Crystal & Space group & Case & Method & Result & experiment \\
\hline
Pb$_4$C$_2$SnGe & P3m1, No. 156 & 1/1 superlattice & LDA & ΔE$_f$ 0.99 eV atom⁻¹ & - \\
HfZrV$_2$Si$_2$Ge$_2$ & Pmm2, No. 25 & 2/2 superlattice & rVV10 & N(E) within ~0.4 eV of E$_F$ 0.794 states/eV per atom & - \\
TiNbCo2Pt2Al2 & Pmmm & 1 + 1 superlattice & MACE-MPA-0 (machine-learned potential) & ΔE$_f$ -0.58 eV atom⁻¹ & - \\
NaCl-type SrS & - & - & HSE06@PBE & computed bandgap 3.57 eV & band gap 4.1 eV (298 K) \\
SbAlNAs & P3m1, No. 156 & - & MACE-MPA-0 (machine-learned potential) & ΔE$_f$ -0.05 eV atom⁻¹ & - \\
SnSb$_2$Se$_2$Te$_2$ & - & nanosheet, bilayer, parallel stacking, Te over Te & PBE+D3(BJ) & interlayer binding energy of the bilayer 0.258 J m-2 & - \\
hexagonal InGaO3 & P63/mmc & - & MACE-MPA-0+D3(BJ) (machine-learned potential) & ΔE$_f$ -1.96 eV atom⁻¹ & - \\
MoWN2 & P-3m1 & 1 + 1 superlattice & PET-OMat-S (machine-learned potential) & G$_{VRH}$ 222.2 GPa; Young's modulus (Voigt–Reuss–Hill average) 550.3 GPa; maximum zone-centre phonon frequency ω$_{max}$ of the modelled cell 567.7 1/cm & - \\